Calculated properties

KScO2 in I-42d by r2SCAN → V/N 17.7 Å³/atom
RhSbSe in P2₁3, no. 198 by r2SCAN+rVV10 → shear modulus 77 GPa, E 193 GPa